First-principles data

aqueous [Ti(C4H5O6)(OH)2(H2O)2]⁺, distorted octahedral, singlet, ligand bound by 1 alcohol O and 1 alcohol OH, protonated at carboxyl O ×2 and coordinated alcohol O; ligand, in any protonation state: L-tartrate; B3LYP-D4/C-PCM with no outer waters; length of the Ti–O bond to the ligand's alcohol group: 1.858 angstrom; bond length from Ti to the ligand's alcohol OH: 2.281 angstrom; Ti–OH bond length: 1.809 angstrom; d_min(Ti–OH2): 2.122 angstrom; maximum Ti–O(water) bond length: 2.168 angstrom